hexagonal TaB$_2$ (tantalum diboride) in No. 191, migration of the O interstitial, highest saddle point along the three-dimensional migration path, O adjacent to 2 B and 3 Ta by DFT-r2SCAN (remark: the real crystal is probably full of vacancies, unlike this ideal one) → vibrational energy ħω of O in the fixed host (lower of two modes across the path) 84 meV, vibrational energy ħω of O in the fixed host (higher of two modes across the path) 84 meV
trigonal W$_2$C (tungsten semicarbide) in No. 162, migration of the O interstitial, highest saddle point along the three-dimensional migration path, O adjacent to 4 W and 3 C by DFT-r2SCAN → vibrational energy ħω of O in the fixed host (lower of two modes across the path) 85 meV, vibrational energy ħω of O in the fixed host (higher of two modes across the path) 91 meV